DFT results

Task: estimate the r²SCAN result for Heusler Pd2MnGe [Fm-3m].
Answer: real part of the dielectric constant at a wavelength of 633 nm -3.0 and imaginary part of the dielectric function at 633 nm 9.5